Calculated properties

SrHfRu4Si4 (space group C2/m), -1.6% biaxial strain in the (010) plane; PET-MAD-S 1.6 (machine-learned potential); volume: 16.0 Å³/atom